DFT results

ruthenium vanadium oxide (RuV3O8) (Cmmm), -1.5% axial strain in the [001] direction by GGA-PBE (remark: doubtful) -> net spin moment 0.06 μ_B/atom